Simulation summary

| compound | symmetry | system | method | density of states N(E) averaged over approximately EF ± 0.4 eV [states/eV per atom] |
|---|---|---|---|---|
| Ni2In3 | P-3m1 | Y substituting for In (6-fold site), 11.1% Y | vdW-DF2 | 0.435 |
| orthorhombic InPd3 | Pmmn, #59 | substitutional zinc impurity at the indium site (ZnIn), 1 out of 8 | HISS | 0.252 |
| trigonal Pd9Ca2Sb4 | P-3m1, #164 | substitutional yttrium impurity at the calcium site (YCa), x_Y = 25% | OFR2 | 0.500 |
| tetragonal ordered Hf0.5Zr0.5Au | P4mm, #99 | neutral hafnium on the zirconium site (HfZr), 32-site supercell | r2SCAN+rVV10 | 0.478 |
| HfTiNi2Cu2Ga2 | P-4m2 | neutral Cu vacancy, 32-atom cell | DFT-PBEsol | 0.492 |
| LaIrAl6 | P4/mmm | neutral Al interstitial, 32-atom cell | DFT-r2SCAN | 0.304 |
| cubic Co7Zr4Ge6 | Im-3m, #229 | substitutional aluminum impurity at the cobalt site (AlCo) (6-fold site), 1 out of 14 | DFT-PBEsol | 0.655 |
| ZrAuGe2 | P4/mmm | neutral Zr vacancy, 32-atom cell | DFT-HSE06 | 0.412 |